Ba5Sr2O5(O2)2 (space group I4/mmm) was studied in DFT-r2SCAN, where its ε(0) equals 38.3.
Within DFT-HSE06, CaGe2O5 (space group #55) is found to have an ε(0) of 10.1. As measured, CaGe2O5 (phase not stated) has a static permittivity of 10.9 (ceramic, at 10 GHz).